Computed values

Ca4Mg2As2BiSb (space group Cm) / PET-OMAD-S+D3(BJ) (machine-learned potential) / volume: 26 Å³/atom
monoclinic CrAs$_{3}$Se$_{6}$S$_{2}$ (space group C2/m) / DFT-HSE06 / magnetic moment: 0.2 μB/atom